formula; symmetry; system; theory; remark; result; observed
FeSbSe; P21/c; +1.2% biaxial strain in the (001) plane; r2SCAN meta-GGA; -; "hole eff. mass (directional harmonic avg.) 0.980 m₀; E_strained − E_unstrained 4.452 meV per atom; mean biaxial stress (tension positive) 3.307 GPa"; -
monoclinic CdPO2F; P2_1/m; -; vdW-DF2; doubtful; hole eff. mass (directional harmonic avg.) 1.851 m₀; -
In3Ga3P5As; P3m1; -; r2SCAN meta-GGA; -; hole eff. mass (directional harmonic avg.) 0.187 m₀; -
monoclinic CBr4; C2/c; at 8 GPa; rVV10; -; hole eff. mass (directional harmonic avg.) 0.877 m₀; -
monoclinic C7H7NO2S4; P2_1/c; at 1 GPa; MGGAC; doubtful; hole eff. mass (directional harmonic avg.) 4.595 m₀; -
C2H12Ga2N2; P21/c; +2.25% shear strain between [001] and [010]; rVV10; doubtful; hole eff. mass (directional harmonic avg.) 3.388 m₀; -
monoclinic MoSSe; Pm; -; r²SCAN+D3(BJ); -; hole eff. mass (directional harmonic avg.) 0.818 m₀; -
NaNbWO6; P-421m; +1% biaxial strain in the (001) plane, other dimensions held; r2SCAN meta-GGA; -; "hole eff. mass (directional harmonic avg.) 3.925 m₀; E_strained − E_unstrained 2.357 meV per atom; mean biaxial stress (tension positive) 3.370 GPa"; -
hexagonal In2CN2O2; P6_3/mmc; -; GAM; doubtful; hole eff. mass (directional harmonic avg.) 1.629 m₀; -
Zr3TiO8; I-42m; +0.8% biaxial strain in the (001) plane; mBJ; doubtful; hole eff. mass (directional harmonic avg.) 1.957 m₀; -
monoclinic InScLa2O6; P2_1/c; at 3 GPa; HSE06 hybrid DFT; doubtful; hole eff. mass (directional harmonic avg.) 1.197 m₀; -
monoclinic GaBr2I; C2/m; on the lattice of ScBr2I; rev-vdW-DF2; -; "hole eff. mass (directional harmonic avg.) 1.053 m₀; VRH shear modulus G 6.94 GPa; Young's modulus (Voigt–Reuss–Hill average) 17.36 GPa; ν_H 0.252"; -
hexagonal ErKS2; P6_3/mmc; -; r2SCAN meta-GGA; -; "hole eff. mass (directional harmonic avg.) 0.702 m₀; largest atomic spin magnetic moment 2.915 Bohr magnetons"; -
BeZn2Se2Te; P3m1; +1.5% biaxial strain in the (10-10) plane; TM; -; hole eff. mass (directional harmonic avg.) 0.325 m₀; -
trigonal GaIn3Se4; P3m1; -2.4% uniaxial strain along [11-20], other dimensions held; rev-vdW-DF2; -; "hole eff. mass (directional harmonic avg.) 0.103 m₀; E_strained − E_unstrained 3.698 meV per atom; σ (uniaxial, tension positive) -1.699 GPa"; -
triclinic C2H6N10O2; P-1; +2% biaxial strain in the (001) plane; rVV10; doubtful; hole eff. mass (directional harmonic avg.) 4.432 m₀; -
monoclinic AlLu4SiNO8; P2_1/c; -; AK13; doubtful; hole eff. mass (directional harmonic avg.) 4.597 m₀; -
monoclinic C10H4N4S4; P2_1/c; -; r²SCAN+D3(BJ); doubtful; hole eff. mass (directional harmonic avg.) 1.142 m₀; -
cubic PtGaAlTl6O8; F-43m; -; GGA-PBEsol; doubtful; hole eff. mass (directional harmonic avg.) 1.620 m₀; -
tetragonal Al2SrS4; I422; -; MS2; -; hole eff. mass (directional harmonic avg.) 1.432 m₀; -
orthorhombic NbTaRb2O6; Imm2; on the lattice of K2TaNbO6; r²SCAN+rVV10; doubtful; hole eff. mass (directional harmonic avg.) 1.445 m₀; -
monoclinic C5H4N2O2; P2_1/m; -; DFT-LDA; doubtful; hole eff. mass (directional harmonic avg.) 7.764 m₀; -
triclinic SnGa2Si3O11; P1; on the lattice of Al2SnSi3O11; r²SCAN+D3(BJ); doubtful; hole eff. mass (directional harmonic avg.) 7.155 m₀; -
orthorhombic Cu2K2STe; Amm2; on the lattice of Rb2Cu2STe; r2SCAN meta-GGA; doubtful; hole eff. mass (directional harmonic avg.) 0.604 m₀; -
orthorhombic Ta3N5; -; +3% uniaxial strain along [001], other dimensions held; r2SCAN meta-GGA; -; "hole eff. mass (directional harmonic avg.) 0.559 m₀; E_strained − E_unstrained 13.77 meV per atom; σ (uniaxial, tension positive) 11.44 GPa"; -
monoclinic C8H18N4O6; P2_1/c; at 1 GPa; N12; -; hole eff. mass (directional harmonic avg.) 6.110 m₀; -
monoclinic C4MnNS5; C2/c; at 4 GPa; rVV10; -; hole eff. mass (directional harmonic avg.) 0.977 m₀; -
Se; C2/c; -; r²SCAN+D3(BJ); doubtful: the cell may not be fully relaxed; hole eff. mass (directional harmonic avg.) 1.541 m₀; Se (trigonal, P3121): hole mass = 1.4 m_e (density-of-states)
monoclinic Bi2AgS3Cl; P2_1/m; +2% biaxial strain in the (001) plane, other dimensions held; rSCAN; doubtful; hole eff. mass (directional harmonic avg.) 0.709 m₀; -
orthorhombic In6S2OSe6; Imm2; -; r2SCAN meta-GGA; doubtful; hole eff. mass (directional harmonic avg.) 0.719 m₀; -
trigonal GeBi2Sb2Se7; P3m1; -; r²SCAN+rVV10; -; hole eff. mass (directional harmonic avg.) 0.258 m₀; -
tetragonal TiRb2ClBr5; I4mm; -; r2SCAN meta-GGA; doubtful; hole eff. mass (directional harmonic avg.) 1.149 m₀; -